formula & space group & system & method & remark & specific surface energy [J/m2] \\
\hline
TlMoReO7 & Cmc21 & (150) surface & r2SCAN+U+rVV10 & perhaps lowered by a distortion & 0.55 \\
NiCuSn$_2$ & P$\bar{3}$m1 & (01$\bar{1}$1)-oriented surface, spin polarisation off & r2SCAN meta-GGA & - & 1.14 \\
MgNi$_2$F$_6$ & P$\bar{3}$1m & (10$\bar{1}$1)-oriented surface & r2SCAN+U+rVV10 & - & 0.87 \\
Ni$_3$ZnGa$_2$ & P6/mmm & (0001)-oriented surface, spin polarisation off & r2SCAN meta-GGA & - & 1.61 \\
Cu$_3$ZnTi$_{24}$Se$_{48}$I & Pm & (001)-oriented surface & r2SCAN+rVV10 & - & 0.07 \\
SbSeBr & P21/m & (102) surface & r2SCAN+D4 & - & 0.19 \\
Ba3Ge2Te6 & R-3c & (11-20) surface & r2SCAN meta-GGA & - & 0.31 \\
SiAs$_2$Te$_4$ & P4$_2$/m & (110)-oriented surface & r2SCAN+rVV10 & - & 0.15 \\
Si5O(PO4)6 & R-3 & (10-14) surface & r2SCAN+rVV10 & perhaps lowered by a distortion & 1.65 \\
CdZn7Se8 & F-43m & (210) surface & r2SCAN meta-GGA & perhaps lowered by a distortion & 0.70 \\
NaBiTe$_2$ & C2/c & (110)-oriented surface & r2SCAN+rVV10 & - & 0.30 \\
ZnAlReO$_3$N & P$\bar{4}$m2 & (001)-oriented surface & r2SCAN meta-GGA & may be polar & 1.77 \\
MnTi2O4 & Pnnm & (021) surface & r2SCAN meta-GGA & - & 1.28 \\
Rh$_3$CuGa$_6$ & P3m1 & (01$\bar{1}$3)-oriented surface & r2SCAN meta-GGA & - & 1.28 \\
Co$_3$Ir$_3$Al$_2$ & P4/mmm & (110)-oriented surface & r2SCAN meta-GGA & - & 2.32 \\
Li$_{13}$Zn$_{11}$N$_{12}$ & P1 & (010)-oriented surface & r2SCAN meta-GGA & - & 1.05 \\
Fe2NiAl3 & Pmmm & (103) surface & r2SCAN meta-GGA & - & 1.76 \\
Ta4CN3 & P63/mmc & (10-14) surface & DFT (PBEsol) & - & 3.08 \\
Ba2Ta2O7 & Fd-3m & (211) surface & r2SCAN meta-GGA & - & 0.55 \\
Ruddlesden–Popper Cs$_2$SnI$_2$Cl$_2$ & I4/mmm & (116)-oriented surface & r2SCAN+rVV10 & - & 0.20 \\
MgRh$_2$Ga & P6$_3$/mmc & (10$\bar{1}$2)-oriented surface & r2SCAN meta-GGA & - & 1.49 \\
MnFe$_5$Al$_2$ & P$\bar{4}$m2 & (001)-oriented surface & r2SCAN meta-GGA & - & 1.80 \\
CaTiTeO6 & P21/c & (10-1) surface & r2SCAN meta-GGA & - & 0.91 \\
Ba$_3$AgCu$_2$S$_3$F$_3$ & Pmmn & (211)-oriented surface & r2SCAN meta-GGA & perhaps lowered by a distortion & 0.52 \\